compound & symmetry & theory & result \\
\hline
RbCdYBr5Cl & P1 & HSE06+BSE & lowest direct exciton binding energy 0.979 eV; optical gap (lowest bright exciton) 3.680 eV; refractive index at 589 nm including excitonic effects 1.948 \\
MgHgO2 & R-3m & vdW-DF-C09 & volume per atom 13.4 Å3/atom \\